Computed values

1. Ca2SnGe2 (P4/mbm), Sb-for-Ge substitution (Sb_Ge), 25% Sb: MS2 D(E) averaged from about 0.4 eV below to about 0.4 eV above E_F 0.336 states/eV per atom
2. Hf4TaS6Te4 (P-3m1), neutral Te self-interstitial (Te_i), 45-atom cell: rVV10 D(E) averaged from about 0.4 eV below to about 0.4 eV above E_F 0.444 states/eV per atom
3. Zr3CN2 (P-3m1), neutral N self-interstitial (N_i), 36-atom cell: AM05 D(E) averaged from about 0.4 eV below to about 0.4 eV above E_F 0.268 states/eV per atom
4. MnFeNi (I4mm): r²SCAN D(E) averaged from about 0.4 eV below to about 0.4 eV above E_F 0.649 states/eV per atom, maximum atom-resolved spin moment 3.260 μ_B